Simulation summary

TiN(111), with a full layer of O in the places of the next N, and H on one O in three, Al atom (bonded to 3 Cl, and to O of the surface) of intact adsorbed AlCl3, coverage 1.08 per nm² by r2SCAN+rVV10 (remark: an idealized termination) -> bond length Al-Cl 2.15 Å, bond length Al-O (to the surface) 1.81 Å, height above the adsorbate-free surface's top heavy atom 1.9 Å